Computed values

VO2Br (P21/m) by r2SCAN+rVV10 -> density 3.85 g/cm³, energy above competing phases 7 meV/atom, cohesive energy 5.04 eV/atom
InGeSiAs (I212121) by r2SCAN -> density 4.91 g/cm³, energy above competing phases 103 meV/atom, cohesive energy 3.54 eV/atom
MnFeCo2Ni2GaGe (P-4m2) by r2SCAN -> density 8.49 g/cm³, cohesive energy 4.45 eV/atom, states at Fermi level 0.46 per eV per atom
ZnBeScAlO5 (Pbam) by r2SCAN -> density 4.27 g/cm³, energy above competing phases 136 meV/atom, cohesive energy 5.92 eV/atom